monoclinic MgZn2O3 [P21, No. 4], neutral antisite Zn on the Mg sublattice (ZnMg), 24-atom cell, from the pure elements | r2SCAN+rVV10 (remark: doubtful: it includes the strain energy of another functional's geometry) | formation energy 2.53 eV
β-Sn3N4, neutral vacancy on the Sn sublattice (VSn), 28-atom cell, N-rich | GGA-PBE | formation energy 8.53 eV